DFT results

LDA run on tetragonal Ni₂FeGaN (No. 123) (remark: doubtful: it includes the strain energy of another functional's geometry) finished: formation energy from the elements = -0.35 eV atom⁻¹
r2SCAN run on cubic manganese hexafluorotitanate (MnTiF₆) (No. 225) finished: formation energy from the elements = -3.43 eV atom⁻¹
PBEsol+DMFT run on rhombohedral Co₃Al₂ (No. 166) finished: largest long-lived d-shell local moment in the paramagnetic state = 0.522 μB, largest instantaneous d-shell moment m_inst = 1.471 μB, quasiparticle mass renormalisation = 1.893
PET-OMAD-S (machine-learned potential) run on YZn2Ga (Cmcm) finished: compression modulus = 79 GPa
LDA run on NdGaO3 (Pm-3m) finished: net magnetization = 0.60 Bohr magnetons per atom
MACE-MPA-0 (machine-learned potential) run on Na2Hg2CaBi2 (R-3m), -2% biaxial strain in the (0001) plane finished: atomic volume = 31.1 Å³ per atom
HSE06+D3(BJ) run on AsSCl (P-1), on the lattice of AsSBr finished: computed band-gap energy = 2.48 eV
PBEsol run on CdZnSe2 (P3m1), -3.6% biaxial strain in the (0001) plane, other dimensions held finished: E_strained − E_unstrained = 29.02 meV atom⁻¹, mean biaxial stress (tension positive) = -5.270 GPa
r2SCAN+rVV10 run on tetragonal Hf₂FePtSb₂ (No. 122), (001) biaxial strain, ε = -2.4% finished: conduction-band effective mass = 1.87 mₑ
MACE-MPA-0 (machine-learned potential) run on tetragonal EuAu₃Ga (No. 107) (remark: doubtful: it relaxed to a cell whose proportions differ from the given one's by over 8%) finished: elastic stiffness constant C44 = 2.94 GPa, Poisson's ratio (Hill) = 0.461, polycrystalline longitudinal elastic wave velocity vl = 2.486 km/s, polycrystalline transverse sound velocity = 0.672 km/s, Debye temperature derived from elastic moduli = 81.11 K
RPA@r2SCAN run on rhombohedral Ti₄VC₂N₃ (No. 160) finished: formation energy from the elements = -1.30 eV atom⁻¹
MACE-MPA-0 (machine-learned potential) run on orthorhombic CdCu₂O₃ (No. 65) finished: G_VRH = 29.71 GPa, Young's modulus (Voigt–Reuss–Hill average) = 82.51 GPa, Poisson's ratio (Hill) = 0.388, polycrystalline longitudinal elastic wave velocity vl = 4.970 km/s, polycrystalline transverse sound velocity = 2.123 km/s, Debye temperature derived from elastic moduli = 311.4 K
r2SCAN+rVV10 run on rhombohedral PdRu₆ (No. 166) finished: atomic volume = 13.6 Å³ per atom
SevenNet-0 (machine-learned potential) run on BaY2Se3 (P-3m1), P-3m1 order finished: compression modulus = 54 GPa
PBEsol+D3(BJ) run on orthorhombic phosphine (PH₃) (No. 40) finished: atomic volume = 11.5 Å³ per atom
r2SCAN run on orthorhombic Pb₂CdSnTe₄ (No. 66) finished: density of electronic states g(E) within roughly 0.4 eV on either side of the Fermi level = 0.073 states/eV per atom, energy difference ΔE with respect to the I4/mmm ordered configuration = -11.87 meV atom⁻¹